DFT results

RhGe in Pnma, (001) surface, 16.1 Å film / r²SCAN+SOC / vacuum work function: 4.66 eV
Cs2TeI6 in Fm-3m, (111) surface, 13.4 Å film / PBE0@PBE / calculated smallest direct gap: 2.869 eV
HfO2 in Pbca, (001) surface, 15.1 Å film / HSE06@PBE / electron affinity (EA): 3.31 eV; vs experimental value: HfO2 (phase not stated): electron affinity 2.5 eV
ScAu2In in Fm-3m, (110) surface plane, 4.7 Å slab / r2SCAN meta-GGA / average nearest-neighbor distance: 2.831 Å / slab thickness between the outermost nuclei: 2.798 Å / shortest interatomic distance: 2.769 Å
PtCdAl2 in P-3m1, (10-10) surface plane, 14.2 Å slab / DFT (PBE) / density of states within about 0.2 eV of the Fermi energy: 0.332 states/eV per atom
ordered In0.5Ga0.5N in Pmn2_1, (100) surface plane, 5.0 Å slab / HSE06@PBE / ionization potential: 6.14 eV
ordered W0.5Mo0.5Te2 in Cm, 2D sheet, number of layers: 2 / r2SCAN meta-GGA (remark: doubtful) / ionization potential: 4.95 eV
gamma-CuI in F-43m, (110) surface plane, 19.0 Å slab / HSEsol / calculated smallest direct gap: 2.727 eV; vs experimental value: bulk CuI (F-43m): band gap 3.0 eV (approximate)
CsCl-type ScAl, (110) surface plane, 11.8 Å slab / RPBE / density of states within about 0.2 eV of the Fermi energy: 0.586 states/eV per atom
PbSnSSe in R3m / DFT (PBEsol) / a: 4.182 Å / c-axis lattice parameter: 20.49 Å / crystal density: 7.014 g/cc / average nearest-neighbor distance: 2.921 Å / shortest interatomic distance: 2.881 Å
HfSSe in R3m, 2D sheet, layer count 1 / PBE0@PBE / calculated electronic band gap: 2.35 eV
tetragonal YOCl in P4/nmm, (100) surface, 7.8 Å film / DFT-LDA / ionization potential: 6.30 eV
WVS4 in C2/m / PBE+D3(BJ) / average interlayer distance d: 5.898 Å
Al2CO in P-6m2 / r²SCAN+rVV10 (remark: doubtful: it includes the strain energy of another functional's geometry) / E_form: -1.44 eV atom⁻¹
ordered Sc0.8In0.2N in I4/m / DFT (PBE) / single-crystal elastic constant C13: 116.3 GPa / single-crystal elastic constant C33: 340.6 GPa / single-crystal elastic constant C44: 149.7 GPa / polycrystalline Poisson's ratio ν (Hill average): 0.218 / isotropic aggregate VP: 8.450 km/s / transverse wave speed cT in a polycrystalline solid: 5.072 km/s
Sn2AuAg4In5 in Cm / PET-MAD-S 1.6 (machine-learned potential) / E_form: 0.00 eV atom⁻¹
AgO4I in I-42m, (110) surface, 14.7 Å film / HSE06@PBE / ionization potential: 7.98 eV
K5Sr2Bi3 in I4/mmm / DFT (PBEsol) / volume per atom: 42.8 A^3/atom
ordered W0.5Mo0.5N in P3m1, (11-20) surface plane, 7.3 Å slab / DFT (PBEsol) / E_surf: 1.59 J/m²
HfMo2Nb2C5 in Imm2 / PET-MAD-S 1.6 (machine-learned potential) / volume per atom: 11.1 A^3/atom
MnZn4Se5 in R3m, (11-20) surface plane, 6.1 Å slab / r2SCAN meta-GGA / highest spin magnetic moment among all atomic sites: 4.328 μ_B
CoPtSi2 in Pmn2_1, Ga substitutional on Pt, substitution level 1/8 / DFT (PBEsol) / a: 3.424 Å / b-axis lattice constant: 5.285 Å / c-axis lattice parameter: 5.828 Å / average of the 10 shortest interatomic distances from the doping site: 2.571 Å / atomic volume change ΔΩ/Ω0: 0.055 %
ScGaO3 in C2/m / DFT (PBE) / K0: 143 GPa
hexagonal close-packed Y, (10-10) surface plane, 15.6 Å slab / DFT (PBE) / density of states within about 0.2 eV of the Fermi energy: 1.906 states/eV per atom